With PBEsol on HSE06 geometries, we obtain for Ta on Hf's site next to Y on Hf's site in monoclinic HfO2 (P21/c) (charge +1, spin 1/2, about C1 symmetry, nucleus: O with 1 Ta at 1.90 Å, 1 Hf at 2.18 Å and 1 Y at 2.21 Å, 2.88 Å from the atom with the most spin) a ¹⁷O Fermi contact term of -2.71 MHz, an anisotropic ¹⁷O hyperfine coupling constant b (A∥ = a + 2b) of -5.13 MHz, a ¹⁷O C_Q of -0.47 MHz and a ∫(ρ↑ − ρ↓) dV over the atom's Voronoi cell of 0.032 electrons.